Calculated properties

Compound & Space group & Case & Method & Remark & 50% accumulation frequency of the lattice thermal conductivity [THz] & MFP below which phonons contribute 50% of the lattice thermal conductivity [nm] \\
\hline
cubic AsB & - & Mo in an interstitial position (Mo$_{i}$), uncharged defects at 1E20/cm3, 300 K, relaxation-time approx. & HSE06 (partly with r2SCAN force constants) + T-matrix and Boltzmann transport & the same calculation in r2SCAN missed its lab check; from a small supercell, whose images affect the defect strongly & 1.3 & 1700 \\
rhombohedral GaInO$_4$Zn & No. 160 & Ir-for-Zn substitution (Ir$_{Zn}$), ordered model, q = +3, n$_{def}$ = 1×10²⁰ cm⁻³, T = 300 K, BTE-RTA without phonon-carrier scattering & PBEsol (partly with r2SCAN force constants) + T-matrix and Boltzmann transport & the same calculation in r2SCAN missed its lab check on dopants that give free carriers; the defect's scattering is probably a little low; the real, disordered material conducts heat much less well & 1.2 & 280 \\
AlN & - & Cr-for-Al substitution (Cr$_{Al}$), charge state 0, 3 unpaired spins, defect concentration 1e20 cm⁻³, at 300 K in the relaxation time approximation & HSE06 (partly with r2SCAN force constants) + T-matrix and Boltzmann transport & the same calculation in r2SCAN missed its lab check; leaves out scattering by the defect's spin or reorientation; from a small supercell, whose images affect the defect strongly; the force constants are rough & 4.8 & 91 \\
α-Ga$_2$O$_3$ & No. 167 & B-for-Ga substitution (B$_{Ga}$), RTA at 300 K, 1×10²⁰ cm⁻³ defects in the +4 charge state, B displaced from the lattice site on relaxation, without phonon–carrier scattering & HSE06 (partly with r2SCAN force constants) + T-matrix and Boltzmann transport & the same calculation in r2SCAN missed its lab check on dopants that give free carriers; the defect's scattering is probably a little low; rough, as an atom is too loosely held to be harmonic & 3.2 & 15 \\
AsIn & - & vanadium-for-In substitution, charge state 0, 2 unpaired spins, defect concentration 1e20 cm⁻³, at 300 K in the relaxation time approximation & r2SCAN + T-matrix and Boltzmann transport & this method missed its lab check; leaves out scattering by the defect's spin or reorientation; the host's gap nearly or wholly closes in this functional & 1.0 & 370 \\
wurtzite BeO & No. 186 & B in an interstitial position (B$_{i}$), BTE-RTA, T = 300 K, q = +3, n$_{def}$ = 1e20 cm⁻³, carrier-phonon scattering not included & PBEsol (partly with r2SCAN force constants) + T-matrix and Boltzmann transport & the same calculation in r2SCAN missed its lab check on dopants that give free carriers; the defect's scattering is probably a little low & 6.1 & 77 \\
3C-CSi & - & Sn-for-C substitution (Sn$_{C}$), 300 K, defect conc. 1E20/cm3, q = +3, 3 unpaired e⁻, relaxation-time approx., excl. free-carrier scattering & HSE06 (partly with r2SCAN force constants) + T-matrix and Boltzmann transport & the same calculation in r2SCAN missed its lab check on dopants that give free carriers; the defect's scattering is probably a little low; leaves out scattering by the defect's spin or reorientation; may not be converged in the phonon mesh; from a small supercell, whose images affect the defect strongly & 4.4 & 240 \\
GaSb & - & Hf-for-Ga substitution (Hf$_{Ga}$), BTE-RTA, T = 300 K, q = +1, n$_{def}$ = 1e20 cm⁻³, carrier-phonon scattering not included & PBEsol (partly with r2SCAN force constants) + T-matrix and Boltzmann transport & the same calculation in r2SCAN missed its lab check on dopants that give free carriers; the defect's scattering is probably a little low; the host's gap nearly or wholly closes in this functional & 0.85 & 180 \\